Calculated properties

At the PBEsol ΔSCF on HSE06+D3(BJ) geometries level, an S atom (bonded to 3 W at 2.36 to 2.37 Å; 3.2 Å from the defect's centre; 1.4 Å into the monolayer WS2 from the other interface) at an S vacancy (charge 0; 1.5 Å into the monolayer WS2 from the interface) in a stack of a-HfO2/ML-WS2 (remark: atoms' shifts narrowly missed their lab check; one small model of the interface) shows a core-level S 2p binding-energy shift (relative to the mean line inside the monolayer WS2 without the defect) of -0.18 eV, an initial-state part of the S 2p shift (relative to the mean line inside the monolayer WS2 without the defect) of -0.19 eV and a final-state (screening) part of the S 2p shift (relative to the mean line inside the monolayer WS2 without the defect) of 0.01 eV.

According to r²SCAN ΔSCF, a defect pair of O replacing N and S replacing N (O(N)–S(N)) in c-BN (charge 0, atom: S with 4 B at 1.80 to 1.92 Å, part of the defect) (remark: such values missed their lab check, which had only other elements) has a core-level S 2p binding-energy shift (relative to S on N's site at charge +1) of -0.82 eV, an initial-state part of the S 2p shift (relative to S on N's site at charge +1) of -0.72 eV and a final-state (screening) part of the S 2p shift (relative to S on N's site at charge +1) of -0.10 eV.

At the r²SCAN ΔSCF level, a defect pair of a P antisite on the In site and S replacing P (P(In)–S(P)) in zinc-blende InP in #216 (charge +1, atom: S with 3 In at 2.52 Å and 1 P at 3.16 Å, part of the defect) (remark: such values missed their lab check, which had only other elements; one k-point can split like atoms by about 0.3 eV) shows a core-level S 2p binding-energy shift (relative to S on P's site at charge +1) of -0.86 eV, an initial-state part of the S 2p shift (relative to S on P's site at charge +1) of -0.99 eV and a final-state (screening) part of the S 2p shift (relative to S on P's site at charge +1) of 0.13 eV.